Calculated properties

According to r2SCAN on HSE06 geometries, carbon at the nitrogen position neighboring germanium at the silicon position in β-Si₃N₄ (charge 0, spin 1/2, on the N site with 3 Si at a mean 1.73 Å, about Cs symmetry, nucleus: N with 3 Si at 1.73 Å, 2.85 Å from the atom with the most spin, mean of 2 alike) (remark: in a test radical the isotropic part was over 25% off the all-electron value) has an isotropic ¹⁴N hfcc of 2.76 MHz and a dipolar hyperfine coupling T of ¹⁴N (A∥ = A_iso + 2T) of 1.01 MHz.